Simulation summary

- HfTa3O8 (R-3, no. 148), under 4.5 GPa: PBEsol mean density of states in a window of roughly ±0.4 eV centred on EF 0.623 states/eV per atom